MoWCo6 [Cmmm] | DFT (PBEsol) | formation energy: -0.04 eV/atom
MoTiSiGe3 [C2], under biaxial strain of -2.25% in the (010) plane, other dimensions fixed | r2SCAN+SOC | density of states within about 0.2 eV of the Fermi level: 0.342 states/eV per atom | energy relative to the unstrained cell: 21.89 meV/atom | mean in-plane stress, positive in tension: -11.21 GPa
SrNi2Cd [R-3m] | PBEsol+DMFT | largest lasting moment of a d shell in the paramagnet: 0.094 μB | largest instantaneous moment of a d shell: 0.903 μB | mass enhancement of the quasiparticles: 1.396
ordered CdS0.75Te0.125Se0.125 [Pm] | vdW-DF3-opt1 | formation energy: -0.63 eV/atom
Al2SiSe [I-42d] | hybrid DFT (HSE06) (remark: doubtful: it includes the strain energy of another functional's geometry) | formation energy: -0.38 eV/atom
CdSiN2 [I-42d], under 6 GPa pressure | DFT (r2SCAN) | lattice constant a: 4.775 Å | lattice constant c: 8.053 Å | density: 6.096 g/cm³ | mean distance to the nearest neighbour: 1.865 Å | shortest distance from N to its first shell of neighbours: 1.733 Å | longest distance from N to its first shell of neighbours: 1.733 Å
In2Ga3N5 [I-4m2] | PET-OMat-S+D3(BJ) (machine-learned potential) | lowest optical phonon at the zone centre (negative if imaginary): 84.04 cm⁻¹
EuLaPd2Sb2 [P-3m1] | DFT (r2SCAN) | elastic constant C13: 38.40 GPa | elastic constant C33: 81.31 GPa | elastic constant C44: 31.82 GPa | largest spin moment on one atom: 6.821 μB | Poisson's ratio (Hill average): 0.327 | longitudinal speed of sound in a polycrystal: 3.713 km/s
TaIrAl [Imma] | DFT (r2SCAN) | density: 14.50 g/cm³ | mean distance to the nearest neighbour: 2.629 Å | lattice constant a: 4.991 Å | lattice constant b: 5.275 Å | lattice constant c: 6.961 Å | mean distance from the Ir site to its 6 nearest neighbours: 2.556 Å
TlGaCl2F4 [C2/m] | DFT (r2SCAN) | mean electronic relative permittivity: 3.196 | long-wavelength refractive index (mean over directions): 1.788
TiNbCN [Pmma] | DFT (r2SCAN) | electron-phonon coupling constant λ: 0.458 | electrons' mean free path at 300 K: 6.256 nm
ZnTiO3 [Cmc21], under uniaxial strain of -1.5% in the [010] direction | DFT (r2SCAN) (remark: without LO-TO splitting) | highest zone-center phonon: 778 cm-1
CN [Pnnm] | hybrid DFT (HSE06) | theoretical band gap: 5.23 eV
SiSSe [Ima2], +2% biaxial strain in the (010) plane, other dimensions held | r2SCAN+D3(BJ) (remark: without LO-TO splitting) | highest zone-center phonon: 577 cm-1
SrMgIn4Pd2 [Immm] | optB88-vdW (remark: doubtful: it includes the strain energy of another functional's geometry) | energy of mixing from SrMg5Pd2 and SrIn5Pd2 in the Immm structure: -62.30 meV/atom
HfGeO4 [I41/amd] | DFT (r2SCAN) | mean lattice thermal conductivity at 300 K: 13.32 W/(m K) | lattice thermal conductivity across the c axis at 300 K: 12.71 W/(m K) | lattice thermal conductivity along the c axis at 300 K: 14.55 W/(m K) | mean lattice thermal conductivity at 300 K with a single isotope of each element: 13.42 W/(m K)
KLi2PO3S [Cm] | SevenNet-l3i5 (machine-learned potential) | volume: 14.7 Å³/atom
InGaAlAs3 [P63mc] | DFT (r2SCAN) | lowest optical phonon at the zone centre (negative if imaginary): 32.50 cm⁻¹
ordered MgSn0.5Ge0.5Se3 [R3] | hybrid DFT (HSE06) | volume: 23.4 Å³/atom
GePb2Te3 [P-3m1], under 4 GPa pressure | DFT (r2SCAN) | lowest optical phonon at the zone centre (negative if imaginary): 27.85 cm⁻¹
CoMoN2 [P63mc] | MS1 | magnetic moment: 0.60 μB/atom
VRuPtAu [Pmmm], ε_biax = -1.5% in the (100) plane | r2SCAN+D3(BJ)-ATM (remark: doubtful) | density of states within about 0.2 eV of the Fermi level: 0.756 states/eV per atom | mean Fermi velocity: 3.327 10⁵ m/s | spin polarisation near the Fermi level: 72.62 % | largest spin moment on one atom: 1.665 μB | energy relative to the unstrained cell: 6.477 meV/atom | mean in-plane stress, positive in tension: -4.892 GPa
tetragonal perovskite KNbO3, under uniaxial strain of -3% in the [001] direction | DFT (PBEsol) | energy relative to the unstrained cell: 6.133 meV/atom | uniaxial stress, positive in tension: -5.838 GPa
MgV2O6 [C2/m], +1.6% biaxial strain in the (001) plane, other dimensions held | DFT (PBEsol) (remark: doubtful: this method may have relaxed the cell to another structure than the given one) | theoretical smallest direct gap: 2.663 eV